Simulation summary

As1 Nb2 P1 (space group Imm2, no. 44) / rMS-RPBEl (remark: doubtful: it includes the strain energy of another functional's geometry) / E_f: -0.86 eV/atom
Be1 Se2 Zn1 (space group P4̄m2, no. 115), Be_{Zn}⁰, 32-atom cell / TASK / computed largest energy gap near the Fermi level: 4.052 eV / computed highest occupied to lowest unoccupied eigenvalue gap: 4.052 eV